Simulation summary

According to DFT-HSE06, CdHg2In3Sb3S3 (No. 8) (remark: doubtful: this method may have relaxed the cell to another structure than the given one) has a mixing enthalpy with respect to R3m CdInSbS and R3m HgInSbS of -4.119 meV per atom.